Calculated properties

| formula | symmetry | method | remark | result |
|---|---|---|---|---|
| Ca₂AuN | #63 | r2SCAN + spin-orbit coupling | The undoped crystal's own electrons and holes change the coefficient by 10 μV/K or more up to 10²⁰ per cm³ at 300 K, up to 10²⁰ at 600 K and up to 10²¹ at 900 K, and the second set's often at heavier doping and lower temperature too. Those values, of which some even have their sign reversed, hang on the overlap, and on giving electrons and holes the same relaxation time. r2SCAN can close a real gap. HSE06 gives these bands no gap | intrinsic σ/τ along the a axis at room temperature 45 ×10¹⁸ per Ω m s; intrinsic σ/τ along the a axis at 600 K 73 ×10¹⁸ per Ω m s; intrinsic σ/τ along the a axis at 900 K 100 ×10¹⁸ per Ω m s; undoped conductivity σ along lattice vector b divided by scattering time τ at room temperature 0.69 ×10¹⁸ per Ω m s; undoped conductivity σ along lattice vector b divided by scattering time τ at 600 K 0.93 ×10¹⁸ per Ω m s; undoped conductivity σ along lattice vector b divided by scattering time τ at 900 K 1.4 ×10¹⁸ per Ω m s |
| LaInSe2 | Amm2 | HSE06 + spin-orbit coupling | - | intrinsic σ/τ along the a axis at room temperature 0.0056 ×10¹⁸ per Ω m s; intrinsic σ/τ along the a axis at 600 K 0.34 ×10¹⁸ per Ω m s; intrinsic σ/τ along the a axis at 900 K 1.7 ×10¹⁸ per Ω m s; undoped conductivity σ along lattice vector b divided by scattering time τ at room temperature 0.0048 ×10¹⁸ per Ω m s; undoped conductivity σ along lattice vector b divided by scattering time τ at 600 K 0.30 ×10¹⁸ per Ω m s; undoped conductivity σ along lattice vector b divided by scattering time τ at 900 K 1.5 ×10¹⁸ per Ω m s |
| beta-GeSe2 | P21/c | r2SCAN + spin-orbit coupling | - | σ/τ (undoped, best-conducting axis, 900 K) 0.00019 ×10¹⁸ per Ω m s; undoped electrical conductivity over relaxation time along the second principal axis at 900 K 2.3e-05 ×10¹⁸ per Ω m s; smallest eigenvalue of the σ/τ tensor at zero doping and 900 K 1.6e-05 ×10¹⁸ per Ω m s |
| BaAsSe₂ | #5 | r2SCAN + spin-orbit coupling | - | intrinsic conductivity per unit relaxation time (σ/τ) at T = 900 K 0.0019 ×10¹⁸ per Ω m s |
| Sr₂CuZn₂P₃ | #194 | r2SCAN + spin-orbit coupling | The undoped crystal's own electrons and holes change the coefficient by 10 μV/K or more up to 10¹⁹ per cm³ at 600 K and up to 10²⁰ at 900 K, and the second set's often at heavier doping and lower temperature too. Those values hang on the gap, and on giving electrons and holes the same relaxation time. r2SCAN usually makes a gap too narrow. HSE06 gives these bands a gap of 0.81 eV | intrinsic conductivity per unit relaxation time (σ/τ) at room temperature 0.0030 ×10¹⁸ per Ω m s; intrinsic conductivity per unit relaxation time (σ/τ) at T = 600 K 0.28 ×10¹⁸ per Ω m s; intrinsic conductivity per unit relaxation time (σ/τ) at T = 900 K 1.6 ×10¹⁸ per Ω m s |
| TiRuGe | #46 | r2SCAN + spin-orbit coupling | The undoped crystal's own electrons and holes change the coefficient by 10 μV/K or more up to 10²¹ per cm³ at 300 K, up to 10²¹ at 600 K and up to 10²¹ at 900 K, and the second set's often at heavier doping and lower temperature too. Those values, of which some even have their sign reversed, hang on the overlap, and on giving electrons and holes the same relaxation time. HSE06 gives these bands no gap | intrinsic c-axis conductivity per unit relaxation time (σ_c/τ) at room temperature 32 ×10¹⁸ per Ω m s; intrinsic c-axis conductivity per unit relaxation time (σ_c/τ) at T = 600 K 31 ×10¹⁸ per Ω m s; intrinsic c-axis conductivity per unit relaxation time (σ_c/τ) at T = 900 K 30 ×10¹⁸ per Ω m s |
| RbBa₄Sb₃O | #140 | r2SCAN + spin-orbit coupling | The undoped crystal's own electrons and holes change the coefficient by 10 μV/K or more up to 10¹⁸ per cm³ at 900 K, and the second set's often at heavier doping and lower temperature too. Those values hang on the gap, and on giving electrons and holes the same relaxation time. r2SCAN usually makes a gap too narrow. HSE06 gives these bands a gap of 1.51 eV | intrinsic conductivity per unit relaxation time (σ/τ) at T = 600 K 0.00026 ×10¹⁸ per Ω m s; intrinsic conductivity per unit relaxation time (σ/τ) at T = 900 K 0.017 ×10¹⁸ per Ω m s |
| Zr6O11 | Pmm2 | r2SCAN + spin-orbit coupling | The undoped crystal's own electrons and holes change the coefficient by 10 μV/K or more up to 10¹⁸ per cm³ at 600 K and up to 10¹⁹ at 900 K, and the second set's often at heavier doping and lower temperature too. Those values hang on the gap, and on giving electrons and holes the same relaxation time. r2SCAN usually makes a gap too narrow. HSE06 gives these bands a gap of 1.15 eV | intrinsic σ/τ along the a axis at 600 K 0.019 ×10¹⁸ per Ω m s; intrinsic σ/τ along the a axis at 900 K 0.24 ×10¹⁸ per Ω m s; undoped conductivity σ along lattice vector b divided by scattering time τ at 600 K 0.011 ×10¹⁸ per Ω m s; undoped conductivity σ along lattice vector b divided by scattering time τ at 900 K 0.15 ×10¹⁸ per Ω m s; intrinsic c-axis conductivity per unit relaxation time (σ_c/τ) at T = 600 K 3.1e-06 ×10¹⁸ per Ω m s; intrinsic c-axis conductivity per unit relaxation time (σ_c/τ) at T = 900 K 4.4e-05 ×10¹⁸ per Ω m s |